DFT-HSE06 predicts that S_O in indium gallium zinc oxide (R3m, No. 160) (substitutional 3a site bonded to 1 Ga and 3 Zn, mean bond length at the site 1.98 Å, atoms exchanged with the pure elemental phases) (remark: not checked against measurements) has a defect formation energy E^f for a mid-gap Fermi level of 2.58 eV, a lowest-formation-energy charge state at midgap of 0.00 e and a formation energy in the 0 charge state with the Fermi level at the valence band maximum of 2.58 eV.